First-principles data

Within PBEsol ΔSCF on r2SCAN+rVV10 geometries, a Si atom (in C6H15O6Si; bonded to 3 O, and to O of the surface) of the adsorbed product of the step O-Si(OEt)3* + O3 → O-Si(OEt)2(OCHMe-OOOH)* (earlier: Si(OEt)4 binds at O-H and loses OEt as EtOH) on α-cristobalite SiO2(101) with 4.9 single silanols per nm² (coverage 0.61 per nm²) (remark: not checked against measurements; the product may have lower forms) is found to have a core-level Si 2p3/2 binding-energy shift (relative to Si bonded to 4 O in gaseous Si(OEt)4) of 1.12 eV.